DFT results

wurtzite ZnO (P63mc), N on O's site next to a vacancy of Zn, net spin 1 μB at charge +2 and 2 μB at charge +1
functional: HISS
remark: one charge is never the lowest (negative U); the same atoms are lower as another defect; it has rearranged away from the named sites
ΔQ (+2/+1): 12.72 amu^½ Å
largest atom displacement on changing charge state, +2/+1: 1.80 Å

wurtzite GaN (P6₃mc, No. 186), complex formed by a magnesium substitutional on gallium and a beryllium substitutional on gallium, total spin moment of 1 μB in the -1 charge state and 0 μB in the -2 charge state
functional: DD-r2SCAN
remark: the pair isn't bound at some charges
ΔQ (-1/-2): 1.52 amu^½ Å
largest atom displacement on changing charge state, -1/-2: 0.13 Å

dangling bond on an O atom bonded to two Al, near the interface between amorphous Al₂O₃ and 1L MoS₂, depth in a-Al₂O₃ = 1.2 Å, relative to interface 1
functional: HSE06+D3(BJ)
remark: one site in one model; a metastable level; the defect moves or rebonds away from this site; includes a wider rearrangement of the stack; not converged with the cell's size; its depth differs with its charge; this method missed its lab check; includes rebonding
ΔQ (+1/0): 7.2 amu^½ Å

4H-SiC, complex formed by a vacancy on the carbon sublattice and a vanadium substitutional on silicon, C(h) and Si(h) sites, total moment 0 μB at q = -1 and 1 μB at q = -2, metastable geometry at q = -2
functional: hybrid DFT (HSE06)
ΔQ (-1/-2): 0.76 amu^½ Å
largest atom displacement on changing charge state, -1/-2: 0.07 Å

CuAu-I ordered InGaAs₂, tantalum substitutional on gallium, total spin moment of 0 μB in the +2 charge state and 1 μB in the +1 charge state
functional: HISS
ΔQ (+2/+1): 1.59 amu^½ Å
largest atom displacement on changing charge state, +2/+1: 0.05 Å

baddeleyite-type HfO₂, complex formed by a tin substitutional on hafnium and a carbon substitutional on oxygen, on O bonded to 4 Hf at 2.20 Å on average, magnetization 1 μB per cell at charge -1 and 0 μB per cell at charge -2
functional: DD-r2SCAN
remark: one charge is never the lowest (negative U)
ΔQ (-1/-2): 2.45 amu^½ Å
largest atom displacement on changing charge state, -1/-2: 0.10 Å

Zn interstitial at the a-SiO₂/a-InGaZnO₄ interface, structural model 2, 3.9 Å into the amorphous SiO2 from interface 2, bonded to 3 O at charge +2, unbonded at charge 0
functional: hybrid DFT (HSE06)
remark: one site in one model; one charge is only metastable; not converged with the cell's size; its depth differs with its charge; this method missed its lab check; includes rebonding
ΔQ (+2/0): 24.6 amu^½ Å

zinc-blende GaSb, antisite gallium on the antimony sublattice, total spin moment of 1 μB in the -1 charge state and 0 μB in the -2 charge state
functional: hybrid DFT (HSE06)
remark: depends on the cell's size
ΔQ (-1/-2): 1.73 amu^½ Å
largest atom displacement on changing charge state, -1/-2: 0.06 Å